When a C atom (in C2H5Zn; bonded to 3 H and C) of reacted ZnEt2 (split into C2H5ClZn (with Cl from the slab, on Cl) and C2H5 (on Ge)) on Si0.5Ge0.5(100)-(2×1), with one Cl on each dimer atom (coverage 0.82 per nm²) is calculated with r2SCAN+rVV10 (remark: one random arrangement of the alloy; other products may be lower), the bond length C-H is 1.09 Å, the bond length C-C is 1.53 Å and the height above the adsorbate-free surface's top heavy atom is 2.9 Å. We ran HSE06 on r2SCAN geometries on an O atom (bonded to 4 Zn; 3.97 Å from the defect) at interstitial H (charge -1; as a hydroxyl; nearest metals Zn at 2.4 Å, Zn at 2.7 Å, Zn at 2.7 Å, In at 2.8 Å and In at 2.9 Å) in a-In-Zn-O (cation ratio In:Zn = 1:3) (remark: such values missed their lab check; a learned potential made the glass; it may ionize in a larger cell; metals trap two of the electrons, and in HSE06 such forms are almost never as stable as charge +1; includes a lasting rearrangement of the glass) and found that its quadrupole coupling C_Q of ¹⁷O is -1.56 MHz. We ran HISS on interstitial hydrogen in amorphous indium germanium oxide (In:Ge = 5:1) (155-atom sample no. 4, Fermi level at the conduction band minimum, against ½H2) (remark: a learned potential made the glass; not checked against measurements; includes a lasting rearrangement of the glass) and found that its formation energy at the most stable site (charge -1, as a hydroxyl beside two trapped electrons) is -0.46 eV. When Hf0.5Zr0.5O2 (Pca2₁) doped with Sn at 6.25% of the cation sublattice ((111) film at 0% biaxial strain, one quasi-random Hf15Zr15Sn2O64 cell, lowest unconstrained path found for polarization reversal in 32 formula units) is calculated with r2SCAN+rVV10 (remark: not checked against measurements), the switching barrier is 56.7 meV per formula unit. When interstitial N in β-Ga2O3 in C2/m (neutral, 1 unpaired electron, 1e20 defects/cm³, averaged over directions) is calculated with HSE06 (partly with r2SCAN force constants) + T-matrix and Boltzmann transport (remark: the same calculation in r2SCAN missed its lab check; leaves out scattering by the defect's spin or reorientation), the lattice thermal conductivity at 200 K is 23.0 W/(m K), the lattice thermal conductivity at 400 K is 10.8 W/(m K) and the lattice thermal conductivity at 600 K is 7.17 W/(m K). When the reaction HBr(g) → Br(surface) + 1/2 H2(g) on Pd(111) slab, initially bare, with Br surface coverage of 15.3 atoms per square nanometre (0.79 nm² cell) is calculated with r2SCAN+rVV10 (remark: this method missed its lab check; a rebuilt layer, which a real surface needn't reach; its electronic state is in doubt; r2SCAN+rVV10's magnetism here may be an artefact), the mean reaction energy (from zero up to this coverage) is -0.62 eV. We ran ωB97M-V with measured sublimation enthalpies and rev-vdW-DF2's formation energy of the solid on the reaction 5 Mo(C6H6)2(g) + 3 SiH3CH3(g) → Mo5Si3(s) + 21/2 C6H6(g) + 15/2 H2(g) (remark: this method missed its lab check) and found that its reaction enthalpy at 298 K is -11.97 eV. We ran rev-vdW-DF2 on an ordered monolayer of the thiol C11H25NS (R-SH → RS* + ½ H2, R = 11-aminoundecyl) on bare (110)-oriented tantalum surface (remark: this kind of calculation missed its lab check) and found that its packing density with the lowest energy per molecule (out of 3.72, 4.35 and 5.21) is 3.72 molecules/nm². We ran LAK on r2SCAN geometries on an O atom (bonded to 3 In; 2.59 Å from the defect) at interstitial H (charge -1; as H on metal; nearest metals In at 1.9 Å, In at 1.9 Å, Zn at 2.3 Å, In at 2.7 Å and Ga at 3.3 Å) in a-In–Ga–Zn–O with cation ratio In:Ga:Zn = 3:2:1 (remark: such values missed their lab check; a learned potential made the glass; usually not the lowest form at this charge) and found that its quadrupole coupling C_Q of ¹⁷O is 5.16 MHz. When [TeO(H3SiO4)2(OH)3]⁻ in aqueous solution (octahedral, singlet, ligand bound by 2 O, protonated at O ×6; ligand, in any protonation state: silicate) is calculated with ωB97M-V/SMD//B3LYP-D4 with 12 explicit outer waters, the total intrinsic atomic orbital charge on the outer waters is 0.08 e. We ran PBEsol ΔSCF on HSE06 geometries on an O atom (bonded to 2 Al at 1.68 to 1.70 Å with an angle of 164°; 3.0 Å from the defect's centre; 4.8 Å into the amorphous Al2O3 from the interface) at an O vacancy with added 2 H (charge 0; 2.2 Å into the amorphous Al2O3 from the interface) in a stack of Al2O3 on SiO2 (both amorphous) (remark: atoms' shifts narrowly missed their lab check; one small model of the interface) and found that its core-level O 1s binding-energy shift (relative to the same atom without the defect) is -0.08 eV, its initial-state part of the O 1s shift (relative to the same atom without the defect) is -0.03 eV and its final-state (screening) part of the O 1s shift (relative to the same atom without the defect) is -0.05 eV. When Ru in Fm-3m (under a constant hydrostatic pressure of 4 GPa, in tension along [111], other stresses relaxed, stress and strain counted from the hydrostatic state) is calculated with PBEsol (remark: past the first instability in r2SCAN), the true tensile stress (at 5% tensile strain) is 28.1 GPa, the true tensile stress (at 7.5% tensile strain) is 38.5 GPa, the true tensile stress (at 10% tensile strain) is 46.5 GPa, the true tensile stress (at 12.5% tensile strain) is 52.1 GPa, the true tensile stress (at 15% tensile strain) is 55.7 GPa and the true tensile stress (at 17.5% tensile strain) is 57.4 GPa. When a vacancy–Y defect pair (VO–YZr) in ZrHfO4 in Pc (on the O site with 1 Hf + 2 Zr neighbours at a mean 2.11 Å, net spin 0 μB at charge -1 and 1 μB at charge -2, in a metastable form at charge -1) is calculated with r2SCAN (remark: one charge is never the lowest (negative U); the pair isn't bound at some charges; from an extrapolated curve; such values missed their lab check), the relaxation energy (charge -2, from the geometry of charge -1) is 0.68 eV and the Huang Rhys factor (charge -2, from the geometry of charge -1) is 18. When a Ba substitutional on In (BaIn) in c-In2O3 (S6-symmetric In site, charge -1, no free-carrier scattering, 1e20 defects/cm³) is calculated with r2SCAN + T-matrix and Boltzmann transport (remark: this method missed its lab check on dopants that give free carriers; the defect's scattering is probably a little low), the lattice thermal conductivity at 300 K (with only the defect's force-constant change) is 10.5 W/(m K). When the fourth intermediate in the aqueous cleavage of the Si-O bond of SiF3-OGa(OH)2(H2O) (a cluster model of a silicate of Ga) by HF (3 further explicit waters, etchant at 1 mol/L, associative path; at this point: adduct) is calculated with B3LYP-D4/C-PCM, the Si-O distance (bond to the leaving group) is 1.863 Å. We ran r2SCAN on an O atom (of a hydroxyl; neighbours In at 2.16 Å (which has 6 O), In at 2.22 Å (5 O), Zn at 2.28 Å (5 O); H at 0.964 Å; 0.96 Å from the defect) at interstitial H (charge +1; as a hydroxyl; nearest metals In at 2.7 Å, In at 2.8 Å, Zn at 2.8 Å, Zn at 2.8 Å and Ga at 3.1 Å) in a-In–Ga–Zn–O with cation ratio In:Ga:Zn = 2:1:3 (remark: such values missed their lab check; a learned potential made the glass; includes a lasting rearrangement of the glass) and found that its quadrupole coupling C_Q of ¹⁷O is -6.83 MHz and its field-gradient asymmetry η is 0.42. When the reaction O-SiHMe2* + NH3 → O-SiMe2(NH2)* + H2 (co-reactant's ligand exchange; following O-H* + SiH2Me2 → O-SiHMe2* + H2; the grafted Si is bonded to one O of the surface) on OH-terminated α-cristobalite SiO2(101) with 4.9 OH nm⁻² as single silanols (1.63 nm² cell) is calculated with transition-state theory on RPBE//r2SCAN+rVV10 (remark: r2SCAN+rVV10 missed its lab check on barriers), the log10 of the rate constant of crossing the barrier in s⁻¹ (from the adsorbed state, 300 °C) is -2.2 and the log10 of the rate constant of crossing the barrier in s⁻¹ (from the adsorbed state, 400 °C) is -0.3. When WC in P-6m2 (WC-type structure, under a constant hydrostatic pressure of 4 GPa, in tension along [0001], other stresses relaxed, stress and strain counted from the hydrostatic state) is calculated with RPBE (remark: past the first instability in r2SCAN), the true tensile stress (at 30% tensile strain) is 104.4 GPa, the true tensile stress (at 32.5% tensile strain) is 102.9 GPa and the true tensile stress (at 35% tensile strain) is 100.4 GPa. We ran DD-RSH-CAM on a Ce substitutional on Ga (CeGa) in AlGa3P4 in P-43m (an ordered alloy) and found that its distance from the Ce atom to its nearest neighbour, P (charge 0) is 2.72 Å and its displacement of the Ce atom from the lattice site (charge 0) is 0.18 Å. We ran RPBE//r2SCAN+rVV10 on the removal of one surface atom as CuF(g) on Cu(100) slab, initially bare, with F surface coverage of 1.0 atoms per square nanometre (1.01 nm² cell) (remark: not checked against measurements; an upper bound) and found that its removal energy (at the easiest site found, with any ligands taken from the surface) is 2.99 eV. When Si on N's site next to Ti on Si's site in β-Si3N4 in P63/m (charge +3, spin 1, on the N site with 3 Si at a mean 1.74 Å, about Cs symmetry) is calculated with r2SCAN on HSE06 geometries, the net spin on all the N atoms is 0.14 electrons, the net spin on all the Si atoms is 0.16 electrons and the net spin on all the Ti atoms is 1.69 electrons. We ran ωB97X-D3(BJ) on gaseous Si(OMe)3(acac)⁻ (doublet, anion of: (acetylacetonato)trimethoxysilane) and found that its Hirshfeld charge on the Si atom is 0.53 e, its least positive Hirshfeld charge on one methoxo ligand is -0.32 e, its most positive Hirshfeld charge on one methoxo ligand is -0.26 e, its Hirshfeld charge on the acetylacetonato ligand is -0.68 e, its Hirshfeld spin population on the Si atom is 0.02 and its lowest Hirshfeld spin population on one methoxo ligand is 0.00. We ran r2SCAN+rVV10 on SiH3(NiPr2) adsorbed on hydroxylated wurtzite ZnO(0001), with 5.6 bridging OH per nm² (coverage 0.92 per nm², reacted: split into SiC6H16N (on O) and H (on Zn), 1 Si-H bond opened) (remark: not checked against measurements; the slab has an unscreened polarization field; other products may be lower) and found that its reactive adsorption energy from the gas (negative if exothermic) is -2.16 eV. When a Zn atom (bonded to 4 O; 3.54 Å from the defect) at an O vacancy holding two H (charge 0; as two H on metals; the missing O was bonded to 1 In and 3 Zn; nearest metals Zn at 1.9 Å, Zn at 2.0 Å, In at 2.1 Å, Zn at 2.7 Å and Zn at 2.9 Å) in a-In-Zn-O (cation ratio In:Zn = 1:2) is calculated with LAK on r2SCAN geometries (remark: such values missed their lab check; a learned potential made the glass), the quadrupole coupling C_Q of ⁶⁷Zn is 34.9 MHz.